HSE06 on r2SCAN+rVV10 geometries predicts that a substrate-free HfO2 film 2 cation layers thick, cut parallel to the (001) plane of the monoclinic P21/c crystal (adsorbate density 2 H2O/26 Å² on each face) (remark: not checked against measurements; sensitive to the arrangement of H) has an absolute vacuum-level difference between the two surfaces of 0.00 eV and an ionisation energy change ΔIE from the bare film (bulk band-edge reference, two-face average) of -1.14 eV. r2SCAN+rVV10 predicts that a substrate-free Hf0.5Zr0.5O2 film 6 cation layers thick, cut parallel to the (001) plane of the tetragonal P42/nmc crystal (indexing cell: 3.6 × 3.6 × 5.2 Å, cation order: alternating Hf/Zr planes, NH3 coverage: 2 per 26 Å² cell on each face) (remark: not checked against measurements; it may have no barrier to the lower form; sensitive to the arrangement of H; only metastable) has an absolute vacuum-level difference between the two surfaces of 0.00 eV and an ionisation energy change ΔIE from the bare film (bulk band-edge reference, two-face average) of -3.54 eV. LDA on r2SCAN+rVV10 geometries predicts that a free-standing (211) slab of antipolar orthorhombic (Pbca) ZrO2 with 5 cation layers (Miller indices referred to a 10.1 × 5.3 × 5.1 Å cell, 8 H2O adsorbed per 91 Å² surface cell on each side) (remark: not checked against measurements; some molecules are loosely bound and turn easily; sensitive to the arrangement of H) has an absolute vacuum-level difference between the two surfaces of 0.00 eV.